With DD-r2SCANH, we obtain for lithium metaborate (LiBO2) [#36] an Eg^dir − Eg (DD-r2SCANH) of 0.00 eV.
Calculations on LiMn6Ga2Ge4 [Amm2] with r²SCAN yield a maximum local magnetic moment of 3.19 μ_B, a μ0M of 0.00 T, a magnitude of the spin polarization at the Fermi level of 0.0 % and an energetic preference for ferromagnetism over the lowest-lying alternative ordering of -33 meV per magnetic atom.